{"formula": "VCo2Cu", "sg": "Fm-3m", "xc": "r²SCAN", "average Bader charge of V [e]": 1.03, "average Bader charge of Co [e]": -0.38, "average Bader charge of Cu [e]": -0.28}
{"formula": "orthorhombic Sr3Mg4Si4", "sg": "#71", "xc": "r²SCAN", "average Bader charge of Sr [e]": 1.31, "average Bader charge of Mg [e]": 1.47, "average Bader charge of Si [e]": -2.45}
{"formula": "La6IrIn2", "sg": "P-62m", "xc": "r²SCAN", "average Bader charge of La [e]": 0.91, "average Bader charge of Ir [e]": -2.22, "average Bader charge of In [e]": -1.62}
{"formula": "tetragonal Y2NbNi9", "sg": "#123", "xc": "r²SCAN", "average Bader charge of Y [e]": 1.50, "average Bader charge of Nb [e]": 1.25, "average Bader charge of Ni [e]": -0.47}
{"formula": "monoclinic Ta2Ga2Al", "sg": "#15", "xc": "r²SCAN", "average Bader charge of Ta [e]": 0.61, "average Bader charge of Ga [e]": -1.09, "average Bader charge of Al [e]": 0.95}
{"formula": "CaAgGa4", "sg": "Cmcm", "xc": "r²SCAN", "average Bader charge of Ca [e]": 1.37, "average Bader charge of Ag [e]": -0.66, "average Bader charge of Ga [e]": -0.18}
{"formula": "monoclinic BiZrS2", "sg": "#15", "xc": "r²SCAN", "average Bader charge of Bi [e]": 0.40, "average Bader charge of Zr [e]": 2.00, "average Bader charge of S [e]": -1.20}
{"formula": "Ba2GdO4", "sg": "I4/mmm", "xc": "r²SCAN", "average Bader charge of Ba [e]": 1.55, "average Bader charge of Gd [e]": 2.11, "average Bader charge of O [e]": -1.30}
{"formula": "LaNi2In", "sg": "Pmma", "xc": "r²SCAN", "average Bader charge of La [e]": 1.32, "average Bader charge of Ni [e]": -0.47, "average Bader charge of In [e]": -0.38}
{"formula": "orthorhombic Ca2RhIrSn4", "sg": "#38", "xc": "r²SCAN", "average Bader charge of Ca [e]": 1.38, "average Bader charge of Rh [e]": -1.19, "average Bader charge of Ir [e]": -1.56, "average Bader charge of Sn [e]": 0.00}
{"formula": "SmGaSb2", "sg": "C2221", "xc": "r2SCAN+rVV10", "average Bader charge of Sm [e]": 1.53, "average Bader charge of Ga [e]": 0.04, "average Bader charge of Sb [e]": -0.78}
{"formula": "Ti2NiPd6", "sg": "Fmmm", "xc": "r²SCAN", "average Bader charge of Ti [e]": 1.56, "average Bader charge of Ni [e]": -0.18, "average Bader charge of Pd [e]": -0.49}
{"formula": "orthorhombic Mg14CoNi", "sg": "#38", "xc": "r²SCAN", "average Bader charge of Mg [e]": 0.58, "average Bader charge of Co [e]": -4.06, "average Bader charge of Ni [e]": -3.79}
{"formula": "rhombohedral Sm2Co17H3", "sg": "#166", "xc": "r²SCAN", "average Bader charge of Sm [e]": 1.56, "average Bader charge of Co [e]": -0.11, "average Bader charge of H [e]": -0.41}
{"formula": "orthorhombic LaGaO3", "sg": "Pnma", "xc": "r²SCAN", "average Bader charge of La [e]": 2.16, "average Bader charge of Ga [e]": 2.00, "average Bader charge of O [e]": -1.39}
{"formula": "PN2H", "sg": "P2/c", "xc": "r²SCAN", "average Bader charge of P [e]": 3.69, "average Bader charge of N [e]": -2.08, "average Bader charge of H [e]": 0.47}
{"formula": "B20 PtAl", "xc": "r²SCAN", "average Bader charge of Pt [e]": -2.17, "average Bader charge of Al [e]": 2.17}
{"formula": "cubic Ca3Pd4Al4", "sg": "#217", "xc": "r²SCAN", "average Bader charge of Ca [e]": 1.41, "average Bader charge of Pd [e]": -2.50, "average Bader charge of Al [e]": 1.45}
{"formula": "tetragonal YScPtAg", "sg": "#99", "xc": "r²SCAN", "average Bader charge of Y [e]": 1.66, "average Bader charge of Sc [e]": 1.62, "average Bader charge of Pt [e]": -1.96, "average Bader charge of Ag [e]": -1.33}
{"formula": "TaOI2Br", "sg": "C2/m", "xc": "r2SCAN+rVV10", "average Bader charge of Ta [e]": 2.42, "average Bader charge of O [e]": -1.19, "average Bader charge of I [e]": -0.39, "average Bader charge of Br [e]": -0.46}
{"formula": "tetragonal NaTbF4", "sg": "#141", "xc": "r²SCAN", "average Bader charge of Na [e]": 0.91, "average Bader charge of Tb [e]": 2.39, "average Bader charge of F [e]": -0.82}
{"formula": "trigonal W2MoTe2Se2S2", "sg": "#156", "xc": "r2SCAN+rVV10", "average Bader charge of W [e]": 1.08, "average Bader charge of Mo [e]": 1.07, "average Bader charge of Te [e]": -0.31, "average Bader charge of Se [e]": -0.54, "average Bader charge of S [e]": -0.76}
{"formula": "hexagonal Cs3Cr2Cl9", "sg": "#194", "xc": "r2SCAN+U+rVV10", "average Bader charge of Cs [e]": 0.88, "average Bader charge of Cr [e]": 1.64, "average Bader charge of Cl [e]": -0.66}
{"formula": "CuCrZrS4", "sg": "P2/m", "xc": "r²SCAN", "average Bader charge of Cu [e]": 0.65, "average Bader charge of Cr [e]": 1.38, "average Bader charge of Zr [e]": 2.14, "average Bader charge of S [e]": -1.04}